Compound  Space group  Functional  Elastic shear modulus [GPa]  Young's modulus E [GPa]
Ni5Co  P-6m2, #187  r²SCAN  96  251